[r2SCAN] Sr5P2O2 (P42/mbc): ρ_calc = 4.03 g/cm^3, decomposition energy ΔEd (compound minus competing phases) = 28 meV atom⁻¹, cohesive energy = 4.40 eV/atom
[r2SCAN+U] K2Mn7Fe4O20(OH)2 (P1, #1): ρ_calc = 4.57 g/cm^3
[r2SCAN+rVV10] YScHfSe5 (C2/m, #12): ρ_calc = 5.55 g/cm^3, decomposition energy ΔEd (compound minus competing phases) = 16 meV atom⁻¹, cohesive energy = 5.46 eV/atom
[r2SCAN+rVV10] Cu2Hg2O5 (P1, #1): ρ_calc = 9.24 g/cm^3, decomposition energy ΔEd (compound minus competing phases) = 36 meV atom⁻¹
[r2SCAN] Zr2Si7 (C2/m): ρ_calc = 3.67 g/cm^3, cohesive energy = 5.16 eV/atom, N(EF) = 0.331 per eV per atom
[r2SCAN] Zr3N (P-31m, #162): ρ_calc = 6.46 g/cm^3, decomposition energy ΔEd (compound minus competing phases) = 33 meV atom⁻¹, cohesive energy = 6.47 eV/atom, N(EF) = 0.47 per eV per atom
[r2SCAN+U] CoGaGeO5 (Pnma, #62): ρ_calc = 5.28 g/cm^3, decomposition energy ΔEd (compound minus competing phases) = 85 meV atom⁻¹
[r2SCAN] TiWC2 (P6_3/mmc, #194): ρ_calc = 10.22 g/cm^3, decomposition energy ΔEd (compound minus competing phases) = 133 meV atom⁻¹, cohesive energy = 7.45 eV/atom, N(EF) = 0.22 per eV per atom
[r2SCAN] CoRh2 (Pnma): ρ_calc = 11.23 g/cm^3, decomposition energy ΔEd (compound minus competing phases) = 56 meV atom⁻¹, cohesive energy = 5.16 eV/atom, N(EF) = 1.03 per eV per atom
[r2SCAN] BaTi3Ga5 (C2/m, #12): ρ_calc = 5.94 g/cm^3, cohesive energy = 3.85 eV/atom, N(EF) = 0.509 per eV per atom
[r2SCAN+rVV10] Ti3PtP2 (Pnma, #62): ρ_calc = 7.37 g/cm^3, decomposition energy ΔEd (compound minus competing phases) = 50 meV atom⁻¹, cohesive energy = 5.85 eV/atom, N(EF) = 0.63 per eV per atom
[r2SCAN+rVV10] 2H-NbSe2 (P63/mmc): ρ_calc = 6.22 g/cm^3, decomposition energy ΔEd (compound minus competing phases) = -48 meV atom⁻¹, cohesive energy = 5.07 eV/atom, N(EF) = 0.33 per eV per atom [measured: density = 6.3 g/cm³ (2H)]
[r2SCAN] LiGaTe2 (P4_12_12, #92): ρ_calc = 4.39 g/cm^3, decomposition energy ΔEd (compound minus competing phases) = 48 meV atom⁻¹, cohesive energy = 2.94 eV/atom
[r2SCAN+U] KCu2O2 (Cmcm, #63): ρ_calc = 4.64 g/cm^3, decomposition energy ΔEd (compound minus competing phases) = -7 meV atom⁻¹
[r2SCAN+rVV10] Ru3Bi5 (Cmce, #64): ρ_calc = 10.79 g/cm^3, decomposition energy ΔEd (compound minus competing phases) = 61 meV atom⁻¹, cohesive energy = 4.04 eV/atom, N(EF) = 0.46 per eV per atom
[r2SCAN] La2SiO4 (P-1, #2): ρ_calc = 5.39 g/cm^3, decomposition energy ΔEd (compound minus competing phases) = 98 meV atom⁻¹, cohesive energy = 6.71 eV/atom
[r2SCAN] Cu3Au-type Ni3Sn: ρ_calc = 9.76 g/cm^3, decomposition energy ΔEd (compound minus competing phases) = 6 meV atom⁻¹, cohesive energy = 4.43 eV/atom, N(EF) = 0.53 per eV per atom
[r2SCAN+U] Co3O2(BO3) (Pbam, #55): ρ_calc = 5.36 g/cm^3, decomposition energy ΔEd (compound minus competing phases) = 27 meV atom⁻¹
[r2SCAN+rVV10] BiMoO4 (Cmcm): ρ_calc = 7.64 g/cm^3, cohesive energy = 5.20 eV/atom, N(EF) = 0.195 per eV per atom
[r2SCAN+rVV10] BiTi2O6 (C2/c, #15): ρ_calc = 6.33 g/cm^3, decomposition energy ΔEd (compound minus competing phases) = 32 meV atom⁻¹, cohesive energy = 5.90 eV/atom
[r2SCAN+rVV10] ScIrS3 (R-3, #148): ρ_calc = 6.02 g/cm^3, decomposition energy ΔEd (compound minus competing phases) = 112 meV atom⁻¹, cohesive energy = 5.46 eV/atom
[r2SCAN+rVV10] AgTaS3 (Cmcm, #63): ρ_calc = 6.97 g/cm^3, decomposition energy ΔEd (compound minus competing phases) = -29 meV atom⁻¹, cohesive energy = 4.96 eV/atom, N(EF) = 0.02 per eV per atom [measured: AgTaS3 (phase not stated): density = 6.82 g/cm³ (orthorhombic, layered)]
[r2SCAN+U] V8O9 (R-3c): ρ_calc = 5.27 g/cm^3, decomposition energy ΔEd (compound minus competing phases) = 40 meV atom⁻¹
[r2SCAN] CrFeGe (F-43m, #216): ρ_calc = 6.70 g/cm^3, decomposition energy ΔEd (compound minus competing phases) = 189 meV atom⁻¹, cohesive energy = 3.86 eV/atom, N(EF) = 0.63 per eV per atom
[PBEsol] Nb4Si (R-3, #148): ρ_calc = 8.04 g/cm^3, N(EF) = 0.85 per eV per atom [measured: Nb4Si (hexagonal): density = 8.01 g/cm³ (theoretical density)]
[r2SCAN+rVV10] RuIrO5 (Cmcm, #63): ρ_calc = 7.47 g/cm^3, decomposition energy ΔEd (compound minus competing phases) = 134 meV atom⁻¹, cohesive energy = 4.92 eV/atom, N(EF) = 0.13 per eV per atom
[r2SCAN+rVV10] SbB2O3F3 (C2): ρ_calc = 3.72 g/cm^3, decomposition energy ΔEd (compound minus competing phases) = 32 meV atom⁻¹, cohesive energy = 5.47 eV/atom
[r2SCAN] Ta3S2 (I4/mmm, #139): ρ_calc = 11.16 g/cm^3, cohesive energy = 6.69 eV/atom, N(EF) = 0.343 per eV per atom
[r2SCAN+U] La16Ti11ReO48 (R-3, #148): ρ_calc = 6.53 g/cm^3, decomposition energy ΔEd (compound minus competing phases) = 21 meV atom⁻¹
[r2SCAN] Zr3Cu5 (Cmcm, #63), without spin polarization: ρ_calc = 7.69 g/cm^3, cohesive energy = 4.68 eV/atom, N(EF) = 0.86 per eV per atom
[r2SCAN+rVV10] Ag3PtSbTe4 (P2_1/c, #14), without spin polarization: ρ_calc = 8.48 g/cm^3, cohesive energy = 3.31 eV/atom, N(EF) = 0.193 per eV per atom
[r2SCAN] Pt3Ga5 (P6_3mc, #186), without spin polarization: ρ_calc = 11.38 g/cm^3, cohesive energy = 4.45 eV/atom, N(EF) = 0.304 per eV per atom